DFT results

[r²SCAN+rVV10] TaTe2 (#190) (remark: the magnetic order is undecided): net moment = 0.0 μB/atom
[r²SCAN+U] VZn2O4 (#74): net moment = 0.0 μB/atom
[r²SCAN+rVV10] Pb3TaF11 (Fmmm): net moment = 0.0 μB/atom
[DFT-r2SCAN] Pd2AcAs2 (#139): net moment = 0.0 μB/atom
[DFT-r2SCAN] Ba5Hf4NbN10 (P4/n): net moment = 0.0 μB/atom
[DFT-r2SCAN] Ga3Rh4Ni (#47): net moment = 0.2 μB/atom
[DFT-PBEsol] KBa12Sr3Ir8Ta8O48 (F-43m): net moment = 0.0 μB/atom
[DFT-r2SCAN] Hg2Ag2SiSe3S2 (#9): net moment = 0.0 μB/atom
[DFT-HSE06] ZrMgO3 (#161): net moment = 0.0 μB/atom
[DFT-r2SCAN] TiHgTe2 (#194): net moment = 0.0 μB/atom
[DFT-r2SCAN] Co15Hf8Sc9 (#225): net moment = 0.3 μB/atom
[DFT-r2SCAN] Zr3Al6Ge (Cmmm): net moment = 0.0 μB/atom
[DFT-r2SCAN] KSiTe2 (#42): net moment = 0.0 μB/atom
[r²SCAN+rVV10] SnLa2Sb2Te3 (#129): net moment = 0.0 μB/atom
[DFT-r2SCAN] MoSnO4 (#198): net moment = 0.0 μB/atom
[DFT-r2SCAN] Ta3Co3GaSb2 (Imm2): net moment = 0.0 μB/atom
[DFT-r2SCAN] CsMg3PTe2 (P42/mmc): net moment = 0.0 μB/atom
[r²SCAN+rVV10] CsNi30Sn6Te12 (Cmmm) (remark: the magnetic order is undecided): net moment = 0.1 μB/atom
[r²SCAN+rVV10] TaS2Br2 (#12): net moment = 0.0 μB/atom
[r²SCAN+rVV10] VO2(OH)·H2O (#7): net moment = 0.0 μB/atom
[r²SCAN+rVV10] Hg3W10Si16 (#139): net moment = 0.0 μB/atom
[r²SCAN+rVV10] InK3As2 (#72): net moment = 0.0 μB/atom
[r²SCAN+rVV10] Si7C7F (#164): net moment = 0.0 μB/atom
[HSE06+D3] Rb2AsSe2 (C2/m): net moment = 0.0 μB/atom